Task: estimate the r²SCAN result for YIrSi3 [I4mm, #107].
Answer: interband ε2 (0.5 eV) 25, interband ε2 (0.75 eV) 27, interband ε2 (1 eV) 34, interband ε2 (1.25 eV) 24, interband ε2 (1.5 eV) 25 and interband ε2 (2 eV) 24

Task: estimate the r²SCAN result for Ca2Cu3Ga4Si [P-4m2, #115].
Answer: interband ε2 (3 eV) 14 and interband ε2 (5 eV) 6.4

Q: What does r²SCAN give for NbCo2B4 [Immm, #71]?
A: The interband ε2 (3 eV) is 14 and the interband ε2 (5 eV) is 12.

Task: estimate the r²SCAN result for La3AuGa3Ge2 [P-62m, #189].
Answer: interband ε2 (0.5 eV) 72, interband ε2 (0.75 eV) 36, interband ε2 (1 eV) 28, interband ε2 (1.25 eV) 33, interband ε2 (1.5 eV) 32 and interband ε2 (2 eV) 28

Task: estimate the r²SCAN result for YZnGe2 [I4/mmm, #139].
Answer: interband ε2 (0.5 eV) 87, interband ε2 (0.75 eV) 53, interband ε2 (1 eV) 32, interband ε2 (1.25 eV) 23, interband ε2 (1.5 eV) 21 and interband ε2 (2 eV) 13

Q: What does r²SCAN give for Ti3MoB4 [Pm, #6]?
A: The interband ε2 (0.5 eV) is 48, the interband ε2 (0.75 eV) is 30, the interband ε2 (1 eV) is 23, the interband ε2 (1.25 eV) is 22, the interband ε2 (1.5 eV) is 23 and the interband ε2 (2 eV) is 22.

Task: estimate the r²SCAN result for ScTi2PtN [I4/mcm, #140].
Answer: interband ε2 (3 eV) 14 and interband ε2 (5 eV) 11

Q: What does r²SCAN give for HfZr [Pmma, #51]?
A: The interband ε2 (0.5 eV) is 22, the interband ε2 (0.75 eV) is 44, the interband ε2 (1 eV) is 44, the interband ε2 (1.25 eV) is 33, the interband ε2 (1.5 eV) is 33 and the interband ε2 (2 eV) is 29.

Task: estimate the r²SCAN result for TiNiZn2 [I4/mmm, #139].
Answer: interband ε2 (3 eV) 16 and interband ε2 (5 eV) 9.5

Q: What does r²SCAN give for Mg2NiIr3Si4 [P-4m2, #115]?
A: The interband ε2 (3 eV) is 9.3 and the interband ε2 (5 eV) is 6.9.

Task: estimate the r²SCAN result for Pd12AlSb3 [P4/mmm].
Answer: interband ε2 (3 eV) 12 and interband ε2 (5 eV) 6.6

Task: estimate the r²SCAN result for Mg4Ga2Al5 [P2/m, #10].
Answer: interband ε2 (0.5 eV) 197, interband ε2 (0.75 eV) 115, interband ε2 (1 eV) 61, interband ε2 (1.25 eV) 43, interband ε2 (1.5 eV) 34 and interband ε2 (2 eV) 22